Crystal, Symmetry, Case, Method, Remark, Result, measured
PtO, P42/mmc, -, AM05, -, lowest optical-branch frequency at the BZ center (negative for an imaginary mode) 134.6 cm-1, -
zinc-blende CdTe, F-43m, +2.4% uniaxial strain along [001], rSCAN, -, lowest optical-branch frequency at the BZ center (negative for an imaginary mode) 134.5 cm-1, -
Si, C2/m, +1.6% biaxial strain in the (001) plane, modified Tersoff (force field), -, lowest optical-branch frequency at the BZ center (negative for an imaginary mode) 82.16 cm-1, -
sodium antimonate (NaSbO3), #63, -, MACE-MPA-0 (machine-learned potential), -, lowest optical-branch frequency at the BZ center (negative for an imaginary mode) -86.38 cm-1, -
Mo7NbN8, #156, -, MACE-MPA-0 (machine-learned potential), -, lowest optical-branch frequency at the BZ center (negative for an imaginary mode) 34.72 cm-1, -
Sb2SeTe2, -, "2D sheet, +0.5% equibiaxial in-plane strain", PBE, -, lowest optical-branch frequency at the BZ center (negative for an imaginary mode) 45.53 cm-1, -
TiMg4N4, #215, constrained to the Mg4ZrN4 lattice, PBE, doubtful, lowest optical-branch frequency at the BZ center (negative for an imaginary mode) -103.7 cm-1, -
CuZrSi2, #129, "under biaxial strain of -3% in the (001) plane, other dimensions fixed", PET-MAD-S 1.6 (machine-learned potential), -, lowest optical-branch frequency at the BZ center (negative for an imaginary mode) 154.8 cm-1, -
CdCl2, P-3m1, -, r2SCAN+D3(BJ), -, lowest optical-branch frequency at the BZ center (negative for an imaginary mode) 137.1 cm-1; mean clamped-ion dielectric constant 3.269; n∞ (orientational average) 1.808; refractive index difference ne − no -0.153, "CdCl2 (R-3m): refractive index = 1.714 (at 589 nm, least principal value)"
SnGeSi2O8, #47, -, PBE, -, lowest optical-branch frequency at the BZ center (negative for an imaginary mode) -35.30 cm-1; mean clamped-ion dielectric constant 4.061, -
CuSc2GeN4, #187, -, PET-OMAD-S (machine-learned potential), -, lowest optical-branch frequency at the BZ center (negative for an imaginary mode) 60.37 cm-1, -
HfSSe, #10, +2.25% biaxial strain parallel to (100), PBE+D3(BJ), -, lowest optical-branch frequency at the BZ center (negative for an imaginary mode) 55.35 cm-1, -
CuHfTiSb3, Pmm2, -, PET-OMat-S (machine-learned potential), -, lowest optical-branch frequency at the BZ center (negative for an imaginary mode) 65.06 cm-1, -
Cs2GeI6, #225, -, PBEsol, -, lowest optical-branch frequency at the BZ center (negative for an imaginary mode) 22.09 cm-1, -
ordered In1.5Al0.5O3, #146, -, LDA, -, lowest optical-branch frequency at the BZ center (negative for an imaginary mode) 138.5 cm-1, -
CuScS2, #156, "under uniaxial strain of -2.4% in the [0001] direction, other dimensions fixed", PBEsol, -, lowest optical-branch frequency at the BZ center (negative for an imaginary mode) 114.3 cm-1; mean clamped-ion dielectric constant 11.13; n∞ (orientational average) 3.336, -